{"formula": "gaseous Rh(acac)(C2H4)2", "case": "name: (acetylacetonato)bis(ethylene)rhodium", "xc": "G0W0@ωB97X-D3(BJ)//ωB97X-D3(BJ)", "remark": "not checked against measurements", "binding energy of the occupied level numbered 19 from the HOMO, degenerate sets counted once [eV]": 15.0, "binding energy of the occupied level numbered 20 from the HOMO, degenerate sets counted once [eV]": 15.2, "binding energy of the occupied level numbered 21 from the HOMO, degenerate sets counted once [eV]": 15.9, "binding energy of the occupied level numbered 22 from the HOMO, degenerate sets counted once [eV]": 16.2, "binding energy of the occupied level numbered 23 from the HOMO, degenerate sets counted once [eV]": 16.4, "binding energy of the occupied level numbered 24 from the HOMO, degenerate sets counted once [eV]": 17.5}
{"formula": "gaseous HfCp2F", "case": "name: bis(cyclopentadienyl)fluorohafnium", "xc": "G0W0@ωB97X-D3(BJ)//ωB97X-D3(BJ)", "remark": "not checked against measurements", "binding energy of the occupied level numbered 19 from the HOMO, degenerate sets counted once [eV]": 38.7}
{"formula": "gaseous Y(iPr-fmd)", "case": "name: (N,N'-diisopropylformamidinato)yttrium", "xc": "G0W0@ωB97X-D3(BJ)//ωB97X-D3(BJ)", "remark": "not checked against measurements", "binding energy of the occupied level numbered 19 from the HOMO, degenerate sets counted once [eV]": 22.5, "binding energy of the occupied level numbered 20 from the HOMO, degenerate sets counted once [eV]": 23.9, "binding energy of the occupied level numbered 21 from the HOMO, degenerate sets counted once [eV]": 25.1, "binding energy of the occupied level numbered 22 from the HOMO, degenerate sets counted once [eV]": 27.2, "binding energy of the occupied level numbered 23 from the HOMO, degenerate sets counted once [eV]": 29.1, "binding energy of the occupied level numbered 24 from the HOMO, degenerate sets counted once [eV]": 32.7}
{"formula": "gaseous Hthd", "case": "name: 2,2,6,6-tetramethyl-3,5-heptanedione (enol)", "xc": "G0W0@ωB97X-D3(BJ)//ωB97X-D3(BJ)", "remark": "not checked against measurements", "binding energy of the occupied level numbered 19 from the HOMO, degenerate sets counted once [eV]": 21.1, "binding energy of the occupied level numbered 20 from the HOMO, degenerate sets counted once [eV]": 22.5, "binding energy of the occupied level numbered 21 from the HOMO, degenerate sets counted once [eV]": 23.9, "binding energy of the occupied level numbered 22 from the HOMO, degenerate sets counted once [eV]": 26.0, "binding energy of the occupied level numbered 23 from the HOMO, degenerate sets counted once [eV]": 31.4, "binding energy of the occupied level numbered 24 from the HOMO, degenerate sets counted once [eV]": 32.7}
{"formula": "gaseous SiCpCl2", "case": "name: dichloro(cyclopentadienyl)silicon", "xc": "G0W0@ωB97X-D3(BJ)//ωB97X-D3(BJ)", "remark": "not checked against measurements", "binding energy of the occupied level numbered 19 from the HOMO, degenerate sets counted once [eV]": 18.2, "binding energy of the occupied level numbered 20 from the HOMO, degenerate sets counted once [eV]": 18.6, "binding energy of the occupied level numbered 21 from the HOMO, degenerate sets counted once [eV]": 22.7, "binding energy of the occupied level numbered 22 from the HOMO, degenerate sets counted once [eV]": 22.9, "binding energy of the occupied level numbered 23 from the HOMO, degenerate sets counted once [eV]": 25.1, "binding energy of the occupied level numbered 24 from the HOMO, degenerate sets counted once [eV]": 25.8}